Computed values

At the a mean-field microkinetic model on r2SCAN+rVV10//rev-vdW-DF2 (worse than guessing on published processes) level, thermal ALD of iridium on Ir(111) by successive exposures to Ir(N,N'-dimethylacetamidinate)(CO)₂, CH₃CH₂I and H₂ (doses: 10 Pa for 2 s then 100 Pa for 10 s then 100 Pa for 10 s, with 5 s purges, Me-amd: N,N'-dimethylacetamidinate) (remark: this model missed its lab check; the model has no sink for the precursor's carbon, so any that stays limits growth; self-limited growth) shows a net Ir atom uptake per ALD cycle at 300 °C of 5.7 atoms/nm². At the a mean-field microkinetic model on rev-vdW-DF2 (worse than guessing on published processes) level, thermal ALD of IrSi on Si-terminated IrSi(011) (axes b < a < c) from Ir(acac)(CO)2, then SiH3CH3 (doses: 10 Pa for 2 s then 100 Pa for 10 s, with 5 s purges, acac: acetylacetonate) (remark: this model missed its lab check; growth from the precursor alone may be false; the precursor already loosens a ligand as it lands; the model has no sink for the precursor's carbon, so any that stays limits growth; saturation is unsure, as dense layers rebuild the surface; unlimited, CVD-like growth from an endless supply of gas, off the film's composition, with solid SiO2 favoured; the amount may depend on the film's assumed reach) shows a net Ir atom uptake per ALD cycle at 400 °C of 36 atoms/nm² and a net Si atom uptake per ALD cycle at 400 °C of 61 atoms/nm².